Computed values

Zr3TiTa4Si4 in I4mm, No. 107 | DFT-HSE06 | calculated Eg: 0.00 eV
SrCa2Sb2 in P-3m1, No. 164 | DFT-r2SCAN | average volume per atom: 36.7 Å³ per atom
MoSeTe in R3m, No. 160 | r2SCAN+rVV10 | heat of formation: -0.50 eV atom⁻¹
Cs3KLi2P2 in Pm, No. 6 | vdW-DF | average volume per atom: 35.8 Å³ per atom
Ag5Al in P4/mmm, No. 123, +1.5% uniaxial strain along [100] | vdW-DF-C09 | density of states N(E) averaged over approximately EF ± 0.2 eV: 0.272 states/eV per atom | total energy per atom referenced to zero strain: 0.349 meV atom⁻¹ | stress along the uniaxial loading direction (positive for tension): 0.555 GPa
Be2HgZnSe4 in Cm, No. 8 | DFT-PBEsol (remark: without LO-TO splitting) | highest Γ-point phonon frequency: 511 1/cm
Y2CrN in R-3m, No. 166, -1.5% biaxial strain in the (0001) plane | DFT-PBEsol | net magnetization: 0.82 μB/atom
ZrAu3 in I4/mmm, No. 139 | DFT-r2SCAN | density of states N(E) averaged over approximately EF ± 0.2 eV: 0.531 states/eV per atom | ⟨vF⟩: 5.602 10⁵ m/s | ħω_p (directional average): 5.278 eV | intraband plasma frequency ωp (E ∥ ab): 5.624 eV | unscreened plasma frequency along c: 4.507 eV | mean ρ0 × λ over crystal directions: 11.72 10⁻¹⁶ Ω m²
Cu3VS3Se in R3m, No. 160, +1.5% uniaxial strain along [11-20] | B3LYP | average volume per atom: 22.4 Å³ per atom
K2MoF5 in P4/mmm, No. 123 | DFT (LDA) (remark: not the ground state) | highest spin moment of any atom: 1.954 μB
AuCNS in R3m, No. 160 | DFT-PBEsol | direction-averaged hole mass mh (harmonic mean): 0.519 m₀
Ca2NH in P-3m1, No. 164 | DFT-r2SCAN | calculated Eg: 2.01 eV